Computed values

| Crystal | Symmetry | System | Functional | Result |
|---|---|---|---|---|
| SrMn2AsP | I4mm | - | r2SCAN | rms displacement along one axis at 298 K (Sr) 0.117 Å; rms displacement along one axis at 298 K (Mn) 0.094 Å; rms displacement along one axis at 298 K (As) 0.094 Å; rms displacement along one axis at 298 K (P) 0.095 Å |
| MgFeRhO₄ | No. 91 | at a temperature of 600 K | r²SCAN+U | lattice thermal conductivity 11 W/(m K); isotopically pure lattice thermal conductivity 11 W/(m K); lattice thermal conductivity in 100 nm grains 6.2 W/(m K); lattice thermal diffusivity 3.1 mm²/s; isochoric heat capacity 3.49 MJ/(m³ K); heat capacity weighted anharmonic linewidth percent of frequency 2.3 |